Computed values

optB88-vdW predicts that Ga₂PtLa (No. 63) (remark: doubtful: it includes the strain energy of another functional's geometry) has an E_form of -0.90 eV per atom.
DFT-PBEsol gives Sc2ZrO (P63/mmc) an E_form of -1.55 eV per atom.
DFT-PBEsol predicts that Rh₂Ca₂SiGeN₂ (No. 11) has an E_form of -0.94 eV per atom.
DFT (r2SCAN) gives Pt₇NiBa₄P₁₂ (No. 2) (remark: doubtful: it includes the strain energy of another functional's geometry) an E_form of -1.00 eV per atom.